First-principles data

formula; space group; case; functional; remark; result
Cs6Fe2O5; Cm; aluminum-for-iron substitution (site 1 of 2), 1-in-4 replacement; HSE06 hybrid DFT; -; "computed maximum gap around the Fermi energy 1.203 eV; computed energy gap between occupied and unoccupied states 1.144 eV; M_tot per cell 3 μ_B; largest atomic spin magnetic moment 3.356 μ_B"
Fr2TlTaO4; Imm2; neutral tantalum vacancy, 32-atom supercell; r2SCAN meta-GGA; -; "computed maximum gap around the Fermi energy 1.536 eV; computed energy gap between occupied and unoccupied states 1.536 eV"
MgCdZn6S8; P-42m; neutral zinc vacancy (site 3 of 3), 32-atom supercell; r2SCAN meta-GGA; -; "computed maximum gap around the Fermi energy 2.662 eV; computed energy gap between occupied and unoccupied states 0.000 eV"
Mg3Cd3S5Te; Cm; -; HSE06 hybrid DFT; -; "computed maximum gap around the Fermi energy 2.108 eV; computed energy gap between occupied and unoccupied states 2.108 eV"
CsRbAuCl; R3m; -; DD-RSH-CAM; -; "computed maximum gap around the Fermi energy 4.510 eV; computed energy gap between occupied and unoccupied states 4.510 eV"
PbTi2SnO6; Amm2; zirconium-for-titanium substitution, 1-in-8 replacement; DFT (PBEsol); -; "computed maximum gap around the Fermi energy 1.236 eV; computed energy gap between occupied and unoccupied states 1.236 eV"
anti-PbCl2-type Cs2S; -; -; r2SCAN meta-GGA; -; "computed maximum gap around the Fermi energy 2.729 eV; computed energy gap between occupied and unoccupied states 2.729 eV"
Ag2HgSnS2Te2; Fmm2; Au substituting for Ag, 1 in 8; r2SCAN0; doubtful: the cells may differ in a second way, such as a distortion that only some of them made, so their differences needn't come from the stated change; "computed maximum gap around the Fermi energy 1.647 eV; computed energy gap between occupied and unoccupied states 1.647 eV"
MnTiF6; Fm-3m; -; DD-r2SCANH; -; "computed maximum gap around the Fermi energy 6.158 eV; computed energy gap between occupied and unoccupied states 6.158 eV; largest atomic spin magnetic moment 4.500 μ_B"
Cd4ZnSe2Te3; C2; antimony-for-tellurium substitution (site 3 of 3), 1-in-9 replacement; HSE06 hybrid DFT; doubtful: the cells may be in different spin or electronic states, so their differences needn't come from the stated change; computed maximum gap around the Fermi energy 0.576 eV
GaAl2P3; P63mc; As substituting for P (next to 4 Al), 1 in 18; HSE06 hybrid DFT; -; "computed maximum gap around the Fermi energy 2.255 eV; computed energy gap between occupied and unoccupied states 2.255 eV"
VAl4O7; Cmcm; neutral oxygen self-interstitial, 24-atom supercell; HSE06 hybrid DFT; -; "computed maximum gap around the Fermi energy 2.565 eV; computed energy gap between occupied and unoccupied states 2.565 eV; M_tot per cell 4 μ_B; largest atomic spin magnetic moment 1.646 μ_B"
Ga2AlAs3; P3m1; beryllium-for-aluminum substitution (site 2 of 2), 1-in-6 replacement; PBEsol+U; -; "computed maximum gap around the Fermi energy 0.783 eV; computed energy gap between occupied and unoccupied states 0.000 eV"
Sb2Te3; -; lead-for-antimony substitution in a sheet, doped with 25% lead; HSE06 hybrid DFT; -; "computed maximum gap around the Fermi energy 1.058 eV; computed energy gap between occupied and unoccupied states 0.000 eV"
nevskite (BiSe); -; -; HSE06 hybrid DFT; -; "computed maximum gap around the Fermi energy 0.251 eV; computed energy gap between occupied and unoccupied states 0.251 eV"
BiSbOS2; P4/nmm; -; r2SCAN+D3(BJ); -; "computed maximum gap around the Fermi energy 0.406 eV; computed energy gap between occupied and unoccupied states 0.406 eV"